DFT results

According to optB88-vdW//rev-vdW-DF2, Al(iPr-amd)Cl2* → AlCl2* + iPr-amd* over Al-terminated Ni2Al3(10-11) (iPr-amd: N,N'-diisopropylacetamidinate) (remark: the same calculation in rev-vdW-DF2 missed its lab check) has an activation barrier from the adsorbed reactant of 0.71 eV and an energy of the transition state relative to the gas-phase reactant of -1.19 eV.
According to rev-vdW-DF2, the reaction ScCp3* → ScCp2* + (Cp)* on Al/Sc-terminated Al3Sc(111) precovered with 15.3 Al per nm² (cell cross-section 2.03 nm^2) (remark: this method missed its lab check on clean surfaces' barriers; the surface itself rearranges; the layer rearranges into a higher form than its reference, and a lower one may exist; only an estimate, as no saddle converged) has an activation barrier from the adsorbed reactant of 0.56 eV and an energy of the transition state relative to the gas-phase reactant of -0.55 eV.
According to RPBE//rev-vdW-DF2, SiI3N(C(CH3)(NCH(CH3)2))(CH(CH3)2)(a) → SiI2N(C(CH3)(NCH(CH3)2))(CH(CH3)2)(a) + I(a) over NiSi(010) (Ni/Si-terminated, axes b < a < c) (remark: the surface itself rearranges; a lower, chelated state may have been missed; may include a sideways shift of the top layer, which this method favours; the reactant is unbound in this method, so this means little) has an activation barrier from the adsorbed reactant of 0.79 eV.
At the r2SCAN+rVV10//rev-vdW-DF2 level, the reaction Mo(NH3)Br3* → MoBr3* + NH3* on Mo/N-terminated β-Mo2N(001) (remark: the same calculation in rev-vdW-DF2 missed its lab check; may include the slab's own magnetism; the barrier may be far too high, as the path may not begin at the reactant's lowest pose; a reactant or product has no intact minimum; further bonds break past the saddle) shows an activation barrier from the adsorbed reactant of 0.32 eV.
According to RPBE//rev-vdW-DF2, the reaction Rh(CH2CHCHCH2)(Cp)* → Rh(CH2CHCHCH2)* + (Cp)* on Rh(211) precovered with 11.2 H per nm² (cell cross-section 1.78 nm^2) has an activation barrier from the adsorbed reactant of 0.26 eV and an energy of the transition state relative to the gas-phase reactant of 0.22 eV.
At the optB88-vdW//rev-vdW-DF2 level, the N-transfer step from adsorbed NH2N to the Pt(111) surface, NH2N* → NH2* + N* (remark: the same calculation in rev-vdW-DF2 missed its lab check) shows an activation barrier from the adsorbed reactant of 1.03 eV.
According to rev-vdW-DF2, the reaction Ru(CH2CHCHCH2)(PhEt)* → Ru(CH2CHCHCH)(PhEt)* + H* on Ru(10-15) precovered with 5.9 CO per nm² (1.69 nm² cell, PhEt: ethylbenzene) (remark: this method missed its lab check on clean surfaces' barriers; an adsorbed state may be short-lived) has an activation barrier from the adsorbed reactant of 0.60 eV.
According to r2SCAN+rVV10//rev-vdW-DF2, the formation of iPr-amd* and BH2* from BH2N(C(CH3)(NCH(CH3)2))(CH(CH3)2)* on the (0001) surface of cobalt (iPr-amd: N,N'-diisopropylacetamidinate) (remark: the same calculation in rev-vdW-DF2 missed its lab check; a lower, chelated state may have been missed) has an activation barrier from the adsorbed reactant of 1.08 eV.
At the r2SCAN+rVV10//rev-vdW-DF2 level, HCl(ads) → Cl(ads) + H(ads) on Mo(321) with 7.2 Cl atoms per nm² preadsorbed (cell cross-section 1.11 nm^2) (remark: the same calculation in rev-vdW-DF2 missed its lab check on clean surfaces' barriers; the saddle has no imaginary mode on a rigid slab; the saddle is mainly another motion than the bond's breaking; the top lies below the separated reactants or products) shows an activation barrier from the adsorbed reactant of -0.01 eV and a reverse activation barrier from the separately adsorbed products of 2.27 eV.
At the r2SCAN+rVV10//rev-vdW-DF2 level, MoF6(ads) → MoF5(ads) + F(ads) on Mo3Si(110) (Si termination, Si precoverage 8.9 nm⁻²) (cell cross-section 1.35 nm^2) (remark: the same calculation in rev-vdW-DF2 missed its lab check on clean surfaces' barriers; further bonds break past the saddle) shows an activation barrier from the adsorbed reactant of 0.37 eV, an energy of the transition state relative to the gas-phase reactant of -2.02 eV and an energy of the transition state less that on the clean surface, both relative to the gas of -0.35 eV.
At the r2SCAN+rVV10//rev-vdW-DF2 level, the reaction SiClI2* → SiClI* + I* on Si-terminated C49-TiSi2(021) (axes a < c < b) (remark: the same calculation in rev-vdW-DF2 missed its lab check; the surface itself rearranges; an adsorbate has partly split; further bonds break past the saddle) shows an activation barrier from the adsorbed reactant of 0.12 eV.
According to r2SCAN+rVV10//rev-vdW-DF2, the reaction Ta(NH3)(Cp)* → Ta(Cp)* + NH3* on N-terminated ε-TaN(10-11) (remark: the same calculation in rev-vdW-DF2 missed its lab check; the barrier may be far too high, as the path may not begin at the reactant's lowest pose) has an activation barrier from the adsorbed reactant of 0.86 eV.
According to RPBE//rev-vdW-DF2, dissociation of adsorbed Co(PF3) into Co* and PF3* on Co/Si-terminated CoSi2(110) has an activation barrier from the adsorbed reactant of 0.84 eV.
At the r2SCAN+rVV10//rev-vdW-DF2 level, the reaction HI* → H* + I* on Ir(111) precovered with 1.9 hfac per nm² (1.61 nm² cell, hfac: hexafluoroacetylacetonate) (remark: the same calculation in rev-vdW-DF2 missed its lab check on clean surfaces' barriers; the saddle is mainly another motion than the bond's breaking) shows an activation barrier from the adsorbed reactant of 0.05 eV and a reverse activation barrier from the separately adsorbed products of 1.86 eV.
At the optB88-vdW//rev-vdW-DF2 level, the reaction Cu(CF3C(O)CC(CF3)O)(cod)* → Cu(cod)* + CF3C(O)CC(CF3)O* on Al/Cu-terminated θ-CuAl2(101) (cod: 1,5-cyclooctadiene) (remark: the same calculation in rev-vdW-DF2 missed its lab check; the saddle has no imaginary mode on a rigid slab) shows an activation barrier from the adsorbed reactant of 0.25 eV.
According to optB88-vdW//rev-vdW-DF2, the CHC(CH)O* fragmentation step giving CHCO* + CH* on a RuAl(110) slab with an Al/Ru mixed termination (remark: the same calculation in rev-vdW-DF2 missed its lab check) has an activation barrier from the adsorbed reactant of 0.43 eV.